| Crystal | Case | Theory | Remark | Result |
|---|---|---|---|---|
| a-InGaZnO (In:Ga:Zn = 2:1:1) | O atom (neighbours Ga at 1.90 Å (which has 4 O), In at 2.12 Å (5 O), In at 2.29 Å (6 O), In at 2.32 Å (5 O)), pristine structure from quench run 5, 1 eV line broadening, absolute energy scale set by the measured peak of ZnO | r2SCAN with half a core hole | such values missed their lab check; a learned potential made the glass | photon energy at which the O K-edge absorption cross section first reaches 0.25 Mb 532.12 eV; E_centroid (O K-edge XAS, 528–548 eV) 538.54 eV; 1st peak energy in O K-XANES (of 2 peaks) 534.5 eV; position of the 2nd of 2 oxygen K-edge absorption peaks 538.5 eV |
| amorphous In-Zn-O with In:Zn = 1:1 | O atom (of those within 4 Å) whose 1s level changes most at an O vacancy (charge +2) | r2SCAN with a full core hole | such values missed their lab check; a learned potential made the glass; some sites aren't minima in HSE06; some sites include a lasting rearrangement of the glass | onset energy of oxygen K-shell absorption (0.25 Mb crossing, 1 eV spectral broadening, calibrated with the measured ZnO peak, average of the 8 atoms with bonds to 3 In and 1 Zn) 531.41 eV; onset energy of oxygen K-shell absorption (0.25 Mb crossing, 1 eV spectral broadening, calibrated with the measured ZnO peak, average of the 6 atoms with bonds to 1 In and 3 Zn) 531.58 eV; site-averaged O K-edge XANES centroid (32 sites, range 528–548 eV, broadening 1 eV, aligned to the experimental ZnO peak) 538.29 eV; min E_centroid across 32 sites for O K-edge XAS (528–548 eV, 1 eV broadening, calibrated on the measured ZnO peak) 537.74 eV; centre of gravity of the oxygen K-edge X-ray absorption from 528 to 548 eV, with 1 eV broadening and the energy scale set by the measured ZnO peak, largest of 32 site values 538.80 eV; 1-standard-deviation spread in the center of gravity of the O K-edge absorption spectrum over 32 sites 0.27 eV |